DFT results

[r2SCAN meta-GGA] pyrochlore Os2Bi2O7: ΔH_f = -1.1 eV/atom
[r2SCAN meta-GGA] monoclinic Sn2AgAs3 (space group Cc): ΔH_f = 0.0 eV/atom
[r2SCAN meta-GGA] tetragonal SnTiO4 (space group I4_1md): ΔH_f = -2.5 eV/atom
[r2SCAN meta-GGA] monoclinic Na5H13C4P2O16 (space group C2/c): ΔH_f = -1.4 eV/atom
[r2SCAN meta-GGA] monoclinic ZrHf5C4N2 (space group C2/m): ΔH_f = -1.4 eV/atom
[r2SCAN+rVV10] double perovskite HoBa2SbO6: ΔH_f = -3.1 eV/atom
[r2SCAN meta-GGA] rhombohedral OsAl15Mg8O32 (space group R-3m): ΔH_f = -3.1 eV/atom
[DFT (PBEsol)] Cs2Th3Te6 (space group C2/m): ΔH_f = -1.2 eV/atom
[r2SCAN+rVV10] hexagonal PdLa2Sb2 (space group P6_3mc): ΔH_f = -1.4 eV/atom
[r2SCAN meta-GGA] orthorhombic Zn3Y2Ge (space group Pmc2_1): ΔH_f = -0.6 eV/atom
[r2SCAN+rVV10] orthorhombic SnInLiO4 (space group Imma): ΔH_f = -2.0 eV/atom
[DFT (PBEsol)] trigonal HgBi16Sr7O48 (space group P-31m): ΔH_f = -1.3 eV/atom